Computed values

With r2SCAN, we obtain for orthorhombic Ba4NiGa3 in #25 a reflectivity at 450 nm of 48 %, a reflectivity at 550 nm of 47 %, a reflectivity at 633 nm of 46 % and a reflectivity at 650 nm of 46 %.
With r2SCAN, we obtain for monoclinic Ac2CrO6 in #15 an electron density-of-states effective mass of 17 m_e, a NC (300 K) of 1.7e+21 per cm³, a spacing of the two lowest CBs of 0.00 eV, a mh* of 3.4 m_e, a hole DOS effective mass of 11 m_e and a NV (300 K) of 8.9e+20 per cm³.
With r2SCAN+U, we obtain for CaLaAgFeO6 in Pc a mh* (∥ b) of 5.4 m_e, a hole eff. mass (19° from ab-plane normal) of 6.2 m_e and a hole effective mass at 19 degrees from the crystallographic a direction of 12 m_e.
With r2SCAN, we obtain for monoclinic SnSO4 in #14 a bulk modulus B0 of 16 GPa.
Calculations on tetragonal Y2PdPt3Al4 in #115 with r2SCAN yield a D(EF) of 0.70 per eV per atom.
With r2SCAN, we obtain for orthorhombic Sr3Mg9Zn2 in #71 a hyperbolic window width of 0.00 eV and an average imaginary part of the interband relative permittivity (800–2500 nm) of 46.
Calculations on orthorhombic NiVTe2 in #64 with HSE06 yield a calculated lowest direct bandgap of 0.63 eV.
Calculations on BaLaAuSe3 in P21/m with r2SCAN+rVV10 shifted to the HSE06 gap yield a calculated blueshift of the absorption onset from the bandgap of 0.13 eV, a photon energy at which the direct absorption coefficient reaches 10 μm⁻¹ of 3.03 eV, an α_dir(589 nm) of 4.5 per μm and a η_max of an ideal 0.5 μm thick solar cell (direct transitions only) of 26.1 %.
With r2SCAN+SOC, we obtain for monoclinic C10H8Br2CdN2 in #15 a r²SCAN energy gap with spin-orbit interaction of 2.71 eV.
Calculations on hexagonal PuPdPH in #187 with r2SCAN yield a size of the spin moment per plutonium atom with spin-orbit interaction included of 4.21 μB and a net spin magnetic moment including spin–orbit interaction of 0.03 μB per formula unit.
With r2SCAN+rVV10, we obtain for C15H13ClN2O3 in P-1 an enthalpy of formation of -0.26 eV/atom.
Calculations on tetragonal LaYRh4Ge4 in #123 with r2SCAN yield a real relative permittivity (n² − k²) at 633 nm of 1.2 and an imaginary permittivity ε″ at 633 nm of 16.
Calculations on CrRu5Ga4 in P4/mmm with r2SCAN yield a magnetic moment per atom of 0.00 μB/atom.
Calculations on trigonal TiMn3Ga2C2 in #156 with r2SCAN yield an unscreened Drude ħω_p of 2.50 eV, a minimum unscreened plasma energy over polarizations of 1.60 eV, a lowest bulk plasmon energy of 13.58 eV, an αs (opaque sample) of 46 %, a visible transmittance T_vis at a film thickness of 10 nm of 18 % and a hyperbolic window width of 0.00 eV.
With r2SCAN, we obtain for Sc2Pt2SbAs in Pm an enthalpy of formation of -1.26 eV/atom.
Experiment gives MnNi3 (Cu3Au type (L1_2), Pm-3m) a saturation moment per atom of 1.02 μB. With r2SCAN, we obtain for tetragonal MnNi3 in #139 a magnetic moment per atom of 1.41 μB/atom.